Computed values

[PBEsol+DMFT] Ag2NiSnS4 (space group I-4): max. long-lived d moment (PM state) = 0.509 Bohr magnetons, largest unscreened (instantaneous) d-shell local moment = 1.068 Bohr magnetons, quasiparticle mass enhancement 1/Z = 1.580
[PBEsol+DMFT] Nb2CrFe3 (space group P6_3/mmc), uniaxial strain ∥ [0001]: +2.4%: max. long-lived d moment (PM state) = 0.543 Bohr magnetons, largest unscreened (instantaneous) d-shell local moment = 2.041 Bohr magnetons, quasiparticle mass enhancement 1/Z = 1.527
[PBEsol+DMFT] ReRuFeAl (space group F-43m): max. long-lived d moment (PM state) = 1.516 Bohr magnetons, largest unscreened (instantaneous) d-shell local moment = 2.121 Bohr magnetons
[PBEsol+DMFT] Co2Ag2Ir3 (space group Cm), biaxially strained by +1.6% in the (001) plane: max. long-lived d moment (PM state) = 1.043 Bohr magnetons, largest unscreened (instantaneous) d-shell local moment = 1.697 Bohr magnetons, quasiparticle mass enhancement 1/Z = 1.913
[PBEsol+DMFT] V6N (space group P-31m), same cell size and shape as Mn6N: max. long-lived d moment (PM state) = 0.197 Bohr magnetons, largest unscreened (instantaneous) d-shell local moment = 1.815 Bohr magnetons, quasiparticle mass enhancement 1/Z = 1.264
[PBEsol+DMFT] CuIn2PtO6 (space group R3), on the lattice of CuBi2PtO6: max. long-lived d moment (PM state) = 0.946 Bohr magnetons, largest unscreened (instantaneous) d-shell local moment = 0.984 Bohr magnetons
[PBEsol+DMFT] Cr3As (space group Pm-3n): max. long-lived d moment (PM state) = 0.217 Bohr magnetons, largest unscreened (instantaneous) d-shell local moment = 1.971 Bohr magnetons, quasiparticle mass enhancement 1/Z = 1.304
[PBEsol+DMFT] FePtAuCu (space group I-4m2): max. long-lived d moment (PM state) = 2.770 Bohr magnetons, largest unscreened (instantaneous) d-shell local moment = 2.904 Bohr magnetons
[PBEsol+DMFT] Ni4Sn (space group R-3m): max. long-lived d moment (PM state) = 0.586 Bohr magnetons, largest unscreened (instantaneous) d-shell local moment = 1.056 Bohr magnetons, quasiparticle mass enhancement 1/Z = 3.223
[PBEsol+DMFT] Ti2V2CN3 (space group Cmmm), uniaxial strain ∥ [001]: +3.6%: max. long-lived d moment (PM state) = 0.357 Bohr magnetons, largest unscreened (instantaneous) d-shell local moment = 1.807 Bohr magnetons, quasiparticle mass enhancement 1/Z = 1.397
[PBEsol+DMFT] GdCoIn5 (space group P4/mmm): max. long-lived d moment (PM state) = 0.118 Bohr magnetons, largest unscreened (instantaneous) d-shell local moment = 1.374 Bohr magnetons, quasiparticle mass enhancement 1/Z = 1.168
[PBEsol+DMFT] Sr2Cu3O5 (space group Cmmm): max. long-lived d moment (PM state) = 0.342 Bohr magnetons, largest unscreened (instantaneous) d-shell local moment = 0.906 Bohr magnetons, quasiparticle mass enhancement 1/Z = 3.100